Simulation summary

Calculations on MgCd2HgTe4 in P3m1 with HSE06 (remark: doubtful: two programs disagree under PBEsol) yield a calculated band gap E<sub>g</sub> of 1.19 eV.
Calculations on CClP in I4mm (at 1.5 GPa) with HSE06+D3 yield a calculated band gap E<sub>g</sub> of 3.76 eV.